- MgCd4Se4S [P1]: PBEsol+D3(BJ) (remark: doubtful: it includes the strain energy of another functional's geometry) MgCd4S5–MgCd4Se5 mixing energy (I-4 endmembers as reference) 0.176 meV per atom